Simulation summary

Task: estimate the r²SCAN result for LaAgW2O8 (No. 12).
Answer: bulk modulus under hydrostatic loading 93.8 GPa

Task: estimate the r²SCAN result for Sr2Zn5Sn (No. 63).
Answer: electric field gradient Vzz at Sn -10.1 ×10²¹ V/m² and EFG asymmetry (Sn) 0.06

Q: What does r²SCAN give for La5IrSn2 (No. 55)?
A: The plasma energy ħω_p is 1.76 eV, the root mean square (RMS) electron velocity on the Fermi surface is 2.06 ×10⁵ m/s, the ρλ is 35.8 ×10⁻¹⁶ Ω m², the smallest intraband plasma frequency is 1.41 eV, the ħω_p (max) is 2.07 eV and the resistivity × MFP along the best axis is 27.4 ×10⁻¹⁶ Ω m².

Task: estimate the r²SCAN result for Sc4MgPdGa2 (R-3m).
Answer: reflectance (λ = 450 nm) 49 %, reflectance (λ = 550 nm) 51 %, reflectance (λ = 633 nm) 55 % and reflectance (λ = 650 nm) 55 %

Q: What does r²SCAN give for SrCu2GaSi (No. 44)?
A: The average net Bader charge per Sr atom is 1.36 e, the average net Bader charge per Cu atom is -0.36 e, the average net Bader charge per Ga atom is -0.03 e and the average net Bader charge per Si atom is -0.61 e.

Q: What does r²SCAN give for Hf4InC2Te (P-6m2)?
A: The closest Hf–C contact distance is 2.30 angstrom, the closest Hf–Te contact distance is 2.92 angstrom and the closest Hf–In contact distance is 3.14 angstrom.

Task: estimate the r²SCAN result for M-type HoTaO4.
Answer: B0 171 GPa

Task: estimate the r²SCAN result for LaPd4Au2 (No. 139).
Answer: lightness in the CIE L*a*b* color space 77, a* 1, CIE b* 3 and chroma in the CIE L*a*b* colour space 3

Q: What does r²SCAN give for LiSrGa (I4/mmm)?
A: The wavelength of the dip in R(λ) is 560 nm and the reflectivity at the dip wavelength is 52 %.

Task: estimate the r²SCAN result for SrAg3Ga2 (No. 12).
Answer: hyperbolic bandwidth 0.00 eV and average interband contribution to Im(ε) in the 800–2500 nm range 45

Task: estimate the r²SCAN+rVV10 shifted to the HSE06 gap result for K2Y2SnS6 (C2/m).
Answer: RI (λ = 589 nm, ⊥ ab plane) 2.19, RI at 589 nm (along b) 2.46 and a-axis refractive index at 589 nm 2.46

Task: estimate the r²SCAN result for MgZr2Zn2 (No. 127).
Answer: atomic volume 19.2 Å3/atom

Task: estimate the r²SCAN result for Li3AlMo2O6(AsO4)2 (No. 2).
Answer: C24 14.6 GPa, C25 -0.3 GPa, C26 -18.7 GPa, C34 18.0 GPa, C35 7.5 GPa and C36 -11.3 GPa

Task: estimate the r²SCAN+rVV10 result for TaS4I (No. 15).
Answer: E_form -0.61 eV/atom

Task: estimate the r²SCAN result for Ac(OH)S (No. 156).
Answer: r2SCAN-calculated gap in the absence of spin-orbit effects 2.50 eV

Q: What does r²SCAN give for Ti4C3S (No. 194)?
A: The average net Bader charge per Ti atom is 1.73 e, the average net Bader charge per C atom is -1.89 e and the average net Bader charge per S atom is -1.25 e.